Computed values

Crystal  Symmetry  Theory  Reflectance (450 nm) [%]  Reflectance (550 nm) [%]  Reflectance (633 nm) [%]  Reflectance (650 nm) [%]
Ni5PdSbTe2  I4mm  DFT-r2SCAN  40  48  61  62
O4RuTi  Cmmm  DFT-r2SCAN  29  21  32  36
Sr3IrIn3Ge2  P-62m  DFT-r2SCAN  44  55  54  53
BSi6V10  P-31m  DFT-r2SCAN  50  52  53  53
Pt4Rh4W  I4/mmm  DFT-r2SCAN  71  73  72  72
AsCrLiO  Pmma  DFT-r2SCAN  33  31  31  31
CuGeTa4  I422  DFT-r2SCAN  50  49  49  50
Ru3ScY2  Cmmm  DFT-r2SCAN  36  43  41  41
Ge2Pt5  P4/mmm  DFT-r2SCAN  65  66  66  67
AuPd2Zn  Fm-3m  DFT-r2SCAN  55  59  60  61
Ag5Al  P2/m  DFT-r2SCAN  68  77  84  85
AgSe3Te2  I4/mmm  r2SCAN+rVV10  80  75  76  76
Ta6S  C2/c  DFT-r2SCAN  54  55  56  56
AgCa2Rh  Fm-3m  DFT-r2SCAN  62  68  64  63
CScTeY  P6_3mc  DFT-r2SCAN  29  41  37  37
La2PtSn3  Pmm2  DFT-r2SCAN  50  48  51  51
BaGaSnZn2  I4mm  DFT-r2SCAN  56  54  51  50
Fe4NbW  F-43m  DFT-r2SCAN  58  60  60  59
Ir  R-3m  DFT-r2SCAN  72  71  72  72
Ga3Pd  Pnma  DFT-r2SCAN  65  69  68  68
CaGe2Pt4  P4_2/mnm  DFT-r2SCAN  50  59  59  59
CuIrRhTa  F-43m  DFT-r2SCAN  55  48  49  48
Chevrel-phase Mo6NdS8  -  DFT-r2SCAN  41  44  44  44
InPd6Sc  P4/mmm  DFT-r2SCAN  62  62  56  55
AuCa2P2Pd  P-6m2  DFT-r2SCAN  39  38  35  35
B6Nb4V  Cmmm  DFT-r2SCAN  49  50  53  53
Sc5Te6  C2/m  r2SCAN+rVV10  30  28  25  24
CuSe2Y3  C2/m  DFT-r2SCAN  24  30  37  39
Ho6Zn23  Fm-3m  DFT-r2SCAN  58  59  61  61
La2Au4ZnAl3  P-4m2  DFT-r2SCAN  53  56  55  58
Rh5Sc2Si2Zn  P4/mbm  DFT-r2SCAN  45  54  59  60
Cr  Pm-3n  DFT-r2SCAN  61  64  67  67